Relaxed structures from a DFT study of the reaction Co(CO)3(NO)* → Co(CO)2(NO)* + CO* on Co/Si-terminated CoSi(100) precovered with 12.8 H per nm²

They can include metastable forms and reference structures, such as a clean host or a free molecule. Learned potentials proposed many of the starting structures, and made any amorphous part.

A slab (Co48H15Si48), relaxed in rev-vdW-DF2 with the first 48 atoms held:
111
Lattice="12.4992 0 0 -3.1248 9.3744 0 0 0 25" pbc="T T F"
Co 0 2.219 6
Co 6.25 2.219 6
Co 3.125 5.344 6
Co 9.374 5.344 6
Co 0 8.469 6
Co 6.25 8.469 6
Si 0.983 0 6.055
Si 7.232 0 6.055
Si 4.107 3.125 6.055
Si 10.357 3.125 6.055
Si 0.983 6.25 6.055
Si 7.232 6.25 6.055
Si 4.687 0.58 6.874
Si 10.937 0.58 6.874
Co 2.468 1.562 6.929
Co 8.718 1.562 6.929
Si 1.562 3.704 6.874
Si 7.812 3.704 6.874
Co -0.657 4.687 6.929
Co 5.593 4.687 6.929
Si -1.562 6.829 6.874
Si 4.687 6.829 6.874
Co 2.468 7.812 6.929
Co 8.718 7.812 6.929
Co 4.687 2.468 8.21
Co 10.937 2.468 8.21
Co 1.562 5.593 8.21
Co 7.812 5.593 8.21
Co -1.562 8.718 8.21
Co 4.687 8.718 8.21
Si 0.58 1.562 8.264
Si 6.829 1.562 8.264
Si 3.704 4.687 8.264
Si 9.954 4.687 8.264
Si 0.58 7.812 8.264
Si 6.829 7.812 8.264
Co 5.344 0 9.139
Co 11.594 0 9.139
Si 3.125 0.983 9.084
Si 9.374 0.983 9.084
Co 2.219 3.125 9.139
Co 8.469 3.125 9.139
Si 0 4.107 9.084
Si 6.25 4.107 9.084
Co -0.906 6.25 9.139
Co 5.344 6.25 9.139
Si 3.125 7.232 9.084
Si 9.374 7.232 9.084
Co 0.016 2.224 10.433
Co 6.248 2.216 10.415
Co 3.125 5.332 10.423
Co 9.369 5.329 10.442
Co -0.002 8.446 10.409
Co 6.241 8.475 10.424
Si 0.987 0.007 10.479
Si 7.228 0.017 10.487
Si 4.106 3.12 10.48
Si 10.369 3.139 10.478
Si 0.994 6.252 10.493
Si 7.238 6.264 10.475
Si 4.673 0.547 11.296
Si 10.943 0.569 11.282
Co 2.487 1.518 11.317
Si 1.577 3.696 11.296
Si 7.8 3.705 11.303
Co 5.627 4.679 11.303
Si -1.558 6.802 11.276
Si 4.673 6.816 11.298
Co 2.515 7.782 11.339
Co 8.711 1.585 11.383
Co -0.613 4.678 11.38
Co 8.731 7.825 11.362
Co 10.971 2.424 12.59
Co 4.709 2.483 12.594
Co -1.518 8.666 12.607
Si 6.778 1.558 12.74
Co 1.625 5.622 12.686
Co 7.8 5.594 12.653
Si 0.59 7.788 12.742
Si 6.813 7.758 12.69
Co 4.73 8.751 12.652
Si 3.747 4.617 12.77
Si 9.951 4.611 12.761
Si 0.635 1.515 12.867
Co 2.192 3.061 13.386
Co 5.273 6.179 13.444
Co 2.161 9.311 13.438
Si 9.406 0.936 13.513
Si 3.213 0.951 13.526
Si 0.113 4.025 13.548
Si 6.207 4.076 13.522
Co -1.007 6.146 13.498
Si 9.431 7.157 13.51
Co 8.446 3.081 13.582
Si 3.213 7.222 13.587
Co 8.434 9.321 13.572
H 11.382 2.923 14.053
H 2.006 6.061 14.148
H 8.204 6.104 14.112
H -1.125 9.118 14.057
H 5.061 9.163 14.123
H -0.018 0.865 14.415
H 9.333 4.018 14.418
H 10.549 0.289 14.694
H 8.763 1.96 14.693
H 7.431 3.471 14.68
H -0.651 5.089 14.653
H 4.403 6.483 14.726
H -1.767 6.656 14.727
H 2.438 8.219 14.685
H 8.76 8.191 14.666
